Computed values

## SnIn₃Ag₈ (space group R3m, #160), +1% uniaxial strain along [0001]
DFT (r2SCAN) results
volume: 20.2 Å³ per atom

## Au₆Si (space group P4/mmm, #123)
BEEF-vdW results
remark: doubtful
density of states within about 0.2 eV of the Fermi level: 0.322 states/eV per atom

## C₄H₄O₂ (space group P2₁, #4)
rVV10 results
formation energy: -0.36 eV per atom

## Ti₄C₃O (space group Cmmm, #65)
DFT (r2SCAN) results
formation energy: -1.55 eV per atom

## PdCo (space group R-3m, #166), at 3 GPa
DFT (LDA) results
orbital moment of the most magnetic element: 0.114 μB

## Si₅C (space group P2/m, #10)
DFT (LDA) results
density of states within about 0.4 eV of the Fermi level: 0.113 states/eV per atom

## TiHf2NbO8 (space group Cm), +2.4% uniaxial strain along [001]
DFT (r2SCAN) results
energy relative to the unstrained cell: 5.634 meV/atom
uniaxial stress, positive in tension: 5.917 GPa

## Pb₇Nb₁₀ (space group P-31m, #162), -2.4% biaxial strain in the (0001) plane, other dimensions held
DFT (r2SCAN) results
mean distance to the nearest neighbour: 2.831 Å
shortest distance from Pb to its first shell of neighbours: 2.815 Å
longest distance from Pb to its first shell of neighbours: 3.701 Å